Au (space group Fm-3m), Mn on Au's site at the top of the slip by 1/6[11-2] on (111) | RPBE on r2SCAN geometries (remark: not checked against measurements) | segregation energy (on the site nearest the fault plane, negative if bound): 0.047 eV | segregation energy (on the lowest site near the fault, negative if bound): -0.001 eV
0.25 ML O(hcp)/Ru(0001)-(2×2), surface Ru atom (bonded to H and 9 Ru, and to Si of the adsorbate; 1.1 Å below the adsorbate-free surface's top heavy atom; one of 3 alike) beside reacted trisilylamine (split into H4NSi3 (on O and Ru) and 5 × H (on Ru)), areal coverage of 0.99 per square nanometer | r2SCAN+rVV10 (remark: other products may be lower) | bond length Ru-H: 1.68 Å | shortest bond length Ru-Ru: 2.63 Å | longest bond length Ru-Ru: 2.76 Å | bond length Ru-Si (to the adsorbate): 2.50 Å
a-In–Ga–Zn–O with cation ratio In:Ga:Zn = 4:1:1, O atom (neighbours Ga at 1.83 Å (which has 5 O), In at 2.09 Å (6 O), In at 2.18 Å (5 O)), defect-free, melt-quenched sample 3 | HSE06 ΔSCF on r2SCAN geometries (remark: not checked against measurements; a learned potential made the glass) | core-level O 1s binding-energy shift (relative to its element's mean in the defect-free film): -0.29 eV
Cu2O(100) with 5.6 bridging OH per nm² (a model of copper's native oxide), reaction HfCl4 → HfCl3* + Cl* at a full inhibitor layer of 3-hexyne (bound by hexyne + H* → C6H11*; 2.8 per nm²), less one molecule per cell,, 1.43 nm² cell | optB88-vdW//r2SCAN+rVV10 (remark: not checked against measurements; from a constrained structure, not a true saddle) | transition-state energy (relative to the separated reactants): -1.11 eV | activation barrier (from the adsorbed state): 0.11 eV | shift of the transition-state energy by the inhibitor (inhibited less uninhibited surface, each at its best site): -0.12 eV
Re at the Mo(110)/β-Si₃N₄(0001) coincidence interface, substituting on the most compressed Mo site, one solute atom per 1.05 nm², matched at 15:2 surface cells, rotated by 19.5°, Si₃N₄ strained by 3.6% and 1.5% | r²SCAN (remark: not checked against measurements; an idealized interface, with no sites tried inside the Si3N4) | segregation energy from a substitutional site in bulk Mo (negative if bound): 0.49 eV
N_O defect in a-In-Ga-O (In/Ga = 3/1), O site, d(Ga–O) = 1.93, 1.93 Å and d(In–O) = 2.13 Å in the defect-free cell | HISS (remark: a learned potential made the glass; not checked against measurements, and a related check on crystals missed; one site in one model) | transition level below conduction band (+1/-1): 0.80 eV | transition level above valence band (+1/-1): 2.42 eV
5-layer stack of BN in Ab Bc Cb Bc Ab stacking, anion positions in capital letters, lowest atomic plane first | r2SCAN+rVV10 (remark: not checked against measurements) | valence band maximum relative to the vacuum above (at K): -6.093 eV | share of the valence band maximum on layer 1 from the bottom: 50 % | share of the valence band maximum on layer 2 from the bottom: 0.00 % | share of the valence band maximum on layer 3 from the bottom: 0.00 % | share of the valence band maximum on layer 4 from the bottom: 0.00 % | share of the valence band maximum on layer 5 from the bottom: 50 %
gallium-doped wurtzite Al₀.₇₅Sc₀.₂₅N (16.7% of cation sites), single-domain (0001) epitaxial film, -3% biaxial strain, alloy modeled by one Al₂₈Sc₁₂Ga₈N₄₈ SQS | r²SCAN (remark: not checked against measurements) | piezoelectric constant e33: 1.14 C/m² | piezoelectric constant e31: -0.75 C/m² | piezoelectric constant e15: -0.49 C/m² | piezoelectric constant e31,f of a clamped film: -1.20 C/m²
beta-Ga2O3 (space group C2/m), C on O's site, charge -1, at a 3-fold site of O, Cs symmetry, local vibrational mode: the highest of 2 | HSE06 at r2SCAN's lattice (remark: its lab check passed, but had no case like this) | harmonic wavenumber: 902 cm-1
short-circuited Ti(0001)/wurtzite Al₀.₆₇Sc₀.₃₃N(0001)/Ti(0001) capacitor, 8 cation planes thick, ordered alloy with zigzag chains of the rarer cation, hcp Ti strained to fit the film, single domain, at the interface that the polarization points toward | r2SCAN+rVV10 (remark: not checked against measurements; an electrode reconstructed; an interface reacted) | distance from the film's outermost cations to the electrode's first plane: 2.33 Å | buckling of the electrode's first plane: 2.01 Å | Bader charge of the nearer half of the electrode: 16.72 e/nm² | mean Bader charge of the film's outermost N: -1.94 e | greatest height of the film's N beyond its outermost cations: 3.03 Å
hydroxylated wurtzite ZnO(0001) with a bridging OH density of 5.6 × 10¹⁴ cm⁻², surface O atom (bonded to H and 2 Zn; accepting an H bond from O; 0.2 Å above the adsorbate-free surface's top heavy atom) beside reacted acetic acid (split into C2H3O2 (on Zn) and H (on O)), areal coverage of 0.92 per square nanometer | r2SCAN on r2SCAN+rVV10 geometries (remark: the slab has an unscreened polarization field; other products may be lower) | Bader charge of O (ground state): -1.28 e | Bader charge of O (with the core hole, counting its charge): -0.80 e
sapphire (alumina), complex of a Zn-for-Al substitution and the H interstitial, charge 0, C1 symmetry, atom: the defect's H, with 1 O as neighbours | r²SCAN | single-atom (Einstein) wavenumber (stiffest axis, with all other atoms held): 3094 cm-1 | single-atom (Einstein) wavenumber (middle axis, with all other atoms held): 1267 cm-1 | single-atom (Einstein) wavenumber (softest axis, with all other atoms held): 975 cm-1
electron-induced heterolytic cleavage SbH₂(SH) → SbH(SH)⁺ + H⁻ in the gas phase | r2SCAN-D4//ωB97X-D3(BJ) (remark: not checked against measurements) | thermochemical threshold energy at 0 K: 9.75 eV
GaN (P63mc) with Sn on 6.25% of the Ga sites (2.7×10²¹ cm⁻³), periodic array of neutral dopants, at the undoped r2SCAN lattice, no spin-orbit coupling | LAK on r2SCAN geometries (remark: not checked against measurements) | Fermi level above the conduction band edge (undoped host with as many electrons in rigid bands): 1.853 eV | density of states at the Fermi level (undoped host with as many electrons in rigid bands): 3.6e+21 per eV per cm³
the gas-phase ion-pair formation e⁻ + C2F3Br → CFBr⁺ + CF2⁻ + e⁻, parent molecule: bromotrifluoroethylene | B2GP-PLYP-D3(BJ)//ωB97X-D3(BJ) (remark: not checked against measurements) | thermochemical threshold energy at 0 K: 13.13 eV
a-GaZnO (Ga:Zn = 1:5), O atom (neighbours Ga at 1.85 Å (which has 4 O), Zn at 1.91 Å (4 O), Zn at 1.98 Å (3 O); 2.44 Å from the defect) at an O vacancy (charge 0; the missing O was bonded to 1 Ga and 3 Zn; nearest metals Zn at 1.3 Å, Zn at 1.6 Å, Zn at 1.8 Å, Ga at 2.3 Å and Zn at 3.3 Å) | LAK on r2SCAN geometries (remark: such values missed their lab check; a learned potential made the glass) | quadrupole coupling C_Q of ¹⁷O: 3.41 MHz | field-gradient asymmetry η: 0.32
bare Cu(111), Ru atom (bonded to 7 C) of intact adsorbed tricarbonyl(1,3-cyclohexadiene)ruthenium, coverage 1.14 per nm² | r2SCAN ΔSCF on r2SCAN+rVV10 geometries (remark: its lab check passed, but had no case like this; its calibration, in a metal, may not carry over; at best metastable, as a reacted form is lower; less sure for a transition metal in a compound) | core-level Ru 3d5/2 binding energy (from the Fermi level, calibrated to one measured line): 281.07 eV
amorphous-phase InGaZnO₄, O atom (bonded to 4 Zn at 1.91 to 2.07 Å), defect-free, melt-quenched sample 6 | r²SCAN (remark: such values missed their lab check; a learned potential made the glass) | quadrupole coupling C_Q of ¹⁷O: 2.79 MHz | field-gradient asymmetry η: 0.79
gaseous MoO2EtCl, name: chloro(ethyl)dioxomolybdenum | binary-encounter-Bethe (BEB) theory on Hartree-Fock orbitals with an ωB97M-V threshold (remark: not checked against measurements; Hartree-Fock's electronic state may differ from DFT's) | peak total electron-impact ionization cross section: 14.0 Å² | electron energy at the peak of the ionization cross section: 85 eV
hexagonal gallium nitride, As interstitial, at the energy minimum of the migration path | PBEsol (remark: a rival form or path lies close; not checked against measurements) | lowest principal value of the elastic dipole (positive if it expands the crystal) (charge +3, Fermi level at the valence band top): 24.7 eV | middle principal value of the elastic dipole (positive if it expands the crystal) (charge +3, Fermi level at the valence band top): 27.6 eV | highest principal value of the elastic dipole (positive if it expands the crystal) (charge +3, Fermi level at the valence band top): 28.6 eV
the gas-phase dissociative electron attachment e⁻ + TiMeCl3 → TiCl3 + CH3⁻ | CCSD(T)//ωB97X-D3(BJ) (remark: not checked against measurements; some of this molecule's thresholds have a large triples correction) | thermochemical threshold energy at 0 K: 2.31 eV
CaTiO₃ perovskite, (001) film at +2% biaxial strain, space group Pmn21, pseudocubic axes a ≤ b, single domain at 0 K and fixed strain | LDA (remark: the same calculation in r2SCAN+rVV10 missed its lab check; the cell is polar, so this may be a frozen ferroelectric's response; r2SCAN+rVV10 overestimates undoped CaTiO3's permittivity) | mean static permittivity: 84.8 | static permittivity normal to the film: 72.8 | static permittivity along a: 90.7 | static permittivity along b: 90.7 | static permittivity along c: 72.8
amorphous In2O3, O atom (bonded to 3 In; 2.75 Å from the defect) at an O vacancy holding one H (charge -1; as H on metal; the missing O was bonded to 3 In; nearest metals In at 1.4 Å, In at 1.9 Å, In at 2.3 Å, In at 3.1 Å and In at 3.8 Å) | r²SCAN (remark: not checked against measurements; a learned potential made the glass; metals trap two of the electrons, and in HSE06 such forms are almost never as stable as charge +1; without the cell's charged background, about 0.2 eV higher per unit of positive charge; with the core hole its sign may differ) | initial-state O 1s binding-energy shift (relative to its element's mean in the defect-free film): -0.09 eV | initial-state O 1s binding-energy shift (relative to the same atom without the defect): 0.00 eV
gas-phase dissociative ionization e⁻ + SnMe2 → SnMe + CH3⁺ + 2 e⁻ | r2SCAN-D4//ωB97X-D3(BJ) (remark: not checked against measurements) | thermochemical threshold energy at 0 K: 12.31 eV
clean (110) surface of molybdenum, reaction SiMe(NMe2)3 → SiMe(NMe2)2* + NMe2* (SiMe(NMe2)3 = tris(dimethylamino)(methyl)silane), A = 1.12 nm² per cell | r2SCAN+rVV10 (remark: not checked against measurements) | reaction energy (from the separated reactants to the adsorbed products, with the surface annealed): -3.50 eV
clean Si0.5Ge0.5(001)-2×1, band of the symmetric Ge-H stretch of GeH3 bonded to Si (one mode per cell) at the reacting site after the step GeH4(g) → GeH3* + H* (at the two atoms of one dimer (bare Si and bare Si)), in-plane cell area of 2.5 nm² | PBEsol (remark: not checked against measurements; the product may have lower forms; rough, from few k-points) | infrared intensity (per cell, summed over both in-plane directions): 76 km/mol
H₃PO₄ + Si(OH)(SiH₃)₃ = Si(OH)(SiH₃)₂(OP(O)(OH)₂) + SiH₄ (aqueous, forward reaction), 1 mol dm⁻³ in pure water, undissociated forms, no explicit solvent | ωB97M-V/SMD//B3LYP-D4 (remark: checked against only a few measurements) | Gibbs energy of reaction at 25 °C: -96.2 kJ/mol | electronic energy of reaction: -98.9 kJ/mol
gaseous Cu(nacnac)(PH3)⁺, doublet, cation of: (N,N'-dimethyl-2,4-pentanediiminato)(phosphine)copper | ωB97X-D3(BJ) | Hirshfeld charge on the Cu atom: 0.34 e | Hirshfeld charge on the N,N'-dimethyl-2,4-pentanediiminato ligand: 0.46 e | Hirshfeld charge on the phosphine ligand: 0.20 e | Hirshfeld spin population on the Cu atom: 0.03 | Hirshfeld spin population on the N,N'-dimethyl-2,4-pentanediiminato ligand: 0.96 | Hirshfeld spin population on the phosphine ligand: 0.00
clean Si0.75Ge0.25(001)-2×1, band of the rock of SiH3 bonded to Si (mixed with the motion of the slab's own bonds; 2 modes per cell) at the reacting site after the step SiH4(g) → SiH3* + H* (at the two atoms of one dimer (bare Si and bare Si)), in-plane cell area of 2.4 nm² | PBEsol (remark: the product may have lower forms) | harmonic wavenumber (intensity-weighted mean): 489 cm-1
otherwise H-covered 4H-SiC(0001) with bilayer steps, reaction SiHCl3(g) → SiCl3* + H* (dissociative adsorption; SiCl3 goes to the C atom and H to the Si atom) at an atom of a step's edge and the lower terrace's nearest (bare C and bare Si), 2.62 nm² cell | rev-vdW-DF2//r2SCAN+rVV10 (remark: r2SCAN+rVV10 missed its lab check on barriers) | activation barrier (from the adsorbed state): 0.06 eV | transition-state energy (relative to the separated reactants): -0.34 eV | reverse barrier: 2.25 eV | overall barrier (largest rise from any state to a later one): 0.06 eV
isolated system of one neutral beryllium atom and one neutral rubidium atom, lowest-lying state found, measured from the free-atom dissociation limit | scalar-relativistic LDA (remark: not checked against measurements) | interaction energy (0.35 Å apart): 928.6 eV | interaction energy (0.4 Å apart): 671.4 eV | interaction energy (0.45 Å apart): 491.7 eV | interaction energy (0.5 Å apart): 366.9 eV | interaction energy (0.6 Å apart): 217.4 eV | interaction energy (0.7 Å apart): 138.9 eV
zinc-blende boron arsenide, Ru interstitial | r2SCAN with HSE06 band edges (remark: a lower state may be missing) | highest stable charge: 1 e | lowest stable charge: -1 e